First-principles data

- GaN, (10-10) facet, 11.2 Å thick film: vdW-DF-cx E_vac − E_VBM 5.83 eV [experiment: GaN (P63mc): ionisation energy = 7.5 eV (p-type; sum of electron affinity and band gap)]
- PdIn2 (space group I4/mmm, #139), (010) facet, 7.3 Å thick film: GGA-PBEsol E_surf 0.82 J/m²
- Al2InGa3Sb6 (space group Cm, #8), (010) facet, 13.1 Å thick film: GGA-PBEsol electron affinity 4.08 eV
- HfNbSnS6 (space group P3m1), Ta substituting for Hf, 1 in 4: MACE-MPA-0 (machine-learned potential) (remark: doubtful: it includes the strain energy of another functional's geometry) ΔE_sub 1.76 eV
- ordered Ta0.5Nb0.5As1.5P0.5 (space group Cm, #8): DFT-LDA (remark: doubtful: it includes the strain energy of another functional's geometry) alloy formation enthalpy from the C2/m parent compounds Nb2As3P and Ta2As3P -0.372 meV/atom
- ordered ScIn0.5Ga0.5O3 (space group R3, #146), Zn_Ga, sublattice concentration 1/4: MACE-MPA-0+D3(BJ) (machine-learned potential) ΔE_sub 2.35 eV
- GaAlO3 (space group Pmn2_1, #31): GGA-PBEsol ΔEf -2.36 eV per atom
- WVS3Se (space group P3m1, #156), Bi_V, sublattice concentration 1/4: DFT-LDA D(E) averaged from about 0.4 eV below to about 0.4 eV above EF 0.407 states/eV per atom, spin polarization near the Fermi level 0.49 %, net spin magnetization integrated over the cell 0.127 μ_B, maximum local spin moment 0.041 μ_B
- Bi3Te2Se (space group P3m1), neutral Bi vacancy (site 2 of 6), 36-atom cell, from the pure elements: MACE-MPA-0+D3(BJ) (machine-learned potential) formation energy E_f 1.27 eV
- TiO2(B), (100) facet, 5.9 Å thick film: GGA-PBE electron affinity 4.56 eV [experiment: TiO2 (phase not stated): electron affinity = 4.1 eV (from conduction band minimum versus vacuum)]
- IrCuAl2 (space group P4/mmm, #123): SCAN D(E) averaged from about 0.4 eV below to about 0.4 eV above EF 0.243 states/eV per atom
- BaPd2As2 (space group P2/m, #10), V_Ba[0], 30-atom simulation cell, with respect to the elemental phases: GGA-PBEsol formation energy E_f 4.04 eV
- WSSe, V_W[0] in a sheet, 36-atom simulation cell, with respect to the elemental phases: r2SCAN meta-GGA (remark: doubtful: it includes the strain energy of another functional's geometry) formation energy E_f 6.13 eV
- Si4Ge3C (space group P3m1, #156): PET-MAD-S 1.6 (machine-learned potential) (remark: doubtful: the cell and its end members may not have kept one structure) alloy formation enthalpy from the P63mc parent compounds SiC and SiGe 345.2 meV/atom
- YScN2 (space group P4/mmm): GGA-PBEsol calculated E_LUMO − E_HOMO 0.000 eV
- AlB2N3 (space group Amm2): r2SCAN+rVV10 (remark: doubtful: the cell and its end members may not have kept one structure) alloy formation enthalpy from the P-6m2 parent compounds BN and AlN 136.8 meV/atom
- CaZnBiF (space group P4/nmm, #129), (100) facet, 8.4 Å thick film: DFT-LDA E_vac − E_VBM 2.92 eV
- Ti2NbN3 (space group Immm, #71), (001) facet, 13.6 Å thick film: r2SCAN meta-GGA D(E) averaged from about 0.2 eV below to about 0.2 eV above EF 0.402 states/eV per atom
- MgCd2Cl6 (space group P-31m, #162), two-dimensional structure, 3L: r2SCAN+D3(BJ) E_vac − E_VBM 8.29 eV
- Ag2CuSn (space group Pmn2_1, #31), (100) facet, 9.2 Å thick film: GGA-PBEsol E_surf 0.80 J/m²
- ordered Ga0.5In0.5P0.5Sb0.5 (space group R3m, #160), (11-20) facet, 4.2 Å thick film: GGA-PBE electron affinity 3.62 eV
- Ti2N2O (space group Cmc2_1, #36), (010) facet, 9.1 Å thick film: PBEsol+U electron affinity 2.11 eV
- beta-tin Si: r2SCAN meta-GGA D(E) averaged from about 0.4 eV below to about 0.4 eV above EF 0.371 states/eV per atom
- Rh, (111) film, about 11 Å thick, with Ir for the outermost Rh: GGA-PBEsol average nearest-neighbour interatomic distance 2.657 Å, z_max − z_min of the atomic positions 8.691 Å, separation between a replacement atom and the closest atom in the rest of the thin film 2.652 Å
- CaCdF4 (space group C2/m, #12), (100) facet, 18.7 Å thick film: SevenNet-l3i5 (machine-learned potential) E_surf 0.37 J/m²
- ordered Ga0.5Al0.5N (space group R3m, #160), Ga_Al[0], 28-atom simulation cell, with respect to the elemental phases: LAK (remark: doubtful: it includes the strain energy of another functional's geometry) formation energy E_f 1.83 eV
- fluorite-type AuGa2, (111) facet, 7.0 Å thick film: GGA-PBEsol work function φ 4.23 eV
- LaIn2N3 (space group P-3m1, #164), N_i[0], supercell of 24 atoms: GGA-PBE (remark: doubtful: the moment doesn't fit the electron count, so bands are partly filled on this k-mesh) net spin magnetization integrated over the cell 0.868 μ_B, maximum local spin moment 0.193 μ_B
- ordered CdSe0.8Te0.2 (space group I-4m2, #119): GGA-PBE (remark: without LO-TO splitting) top zone-centre optical mode 182 cm⁻¹
- GeP, two-dimensional structure: r2SCAN meta-GGA a-axis length 3.620 Å, unit cell dimension b 21.22 Å, average nearest-neighbour interatomic distance 2.339 Å, z_max − z_min of the atomic positions 4.892 Å, mean Ge–neighbor distance (4 nearest neighbors) 2.373 Å
- MnBi (space group P6_3/mmc, #194), (10-10) facet, 3.7 Å thick film: MACE-MPA-0 (machine-learned potential) E_surf 0.62 J/m²
- H2ZnO2 (space group P-3m1), sheet, 2 layers: r2SCAN+D3(BJ) electron affinity 1.01 eV